## HfS<sub>2</sub>TaTe<sub>2</sub> (P3m1, No. 156)
r²SCAN+D3(BJ) results
lattice parameter along the a axis: 3.654 angstrom
c-axis lattice parameter: 12.78 angstrom